Task: estimate the r2SCAN+SOC result for SnGe4C in No. 119.
Answer: density of states within about 0.2 eV of the Fermi level 0.159 states/eV per atom

Q: What does r2SCAN+rVV10 give for Sn at the Ge position (Sn_{Ge}) in germanium(IV) sulfide (GeS2) in No. 137 (1 out of 8)?
A: The substitution energy is 0.00 eV.

Q: What does BEEF-vdW give for Hf5Ta2C7 in No. 12?
A: The density of states within about 0.4 eV of the Fermi level is 0.223 states/eV per atom.

Q: What does HSE06 hybrid DFT give for Gd3S4 in No. 220?
A: The density of states within about 0.4 eV of the Fermi level is 0.369 states/eV per atom, the spin polarisation near the Fermi level is 73.32 % and the largest spin moment on one atom is 7.111 μB.

Task: estimate the HSE06 hybrid DFT result for the (010) surface of Ag2GeSSe2 in Cmc21 (10.7 Å film).
Answer: ionization potential 6.01 eV

Task: estimate the EAM (force field) result for Ni4Au in C2/m.
Answer: bulk modulus 145 GPa

Task: estimate the SevenNet-0 (machine-learned potential) result for ScZr2N3 in No. 164.
Answer: formation energy -1.82 eV/atom

Q: What does DFT (PBEsol) give for ordered Sc0.25In0.5Al0.25N in No. 82?
A: The elastic constant C13 is 131.1 GPa, the elastic constant C33 is 202.1 GPa, the elastic constant C44 is 84.33 GPa, the Poisson's ratio (Hill average) is 0.331, the longitudinal speed of sound in a polycrystal is 6.534 km/s and the transverse speed of sound in a polycrystal is 3.285 km/s.

Task: estimate the SevenNet-l3i5 (machine-learned potential) result for a neutral Ti-site vacancy (V_{Ti}) in a sheet of Hf2TiS6 (36 atoms per supercell, pure elements as reference).
Answer: formation energy 7.74 eV

Task: estimate the DFT-LDA result for Cl substituting for S in Cu2GaAlS4 in I-42m (1 in 16) (remark: doubtful).
Answer: calculated widest gap near the Fermi level 0.393 eV

Q: What does r2SCAN meta-GGA give for Sc4Ni5Zn in No. 123?
A: The lattice constant a is 3.123 Å and the lattice constant c is 15.15 Å.

Task: estimate the DFT (PBEsol) result for BaTeS3 (001) in No. 62 (thickness t = 22.0 Å).
Answer: surface energy 0.30 J/m2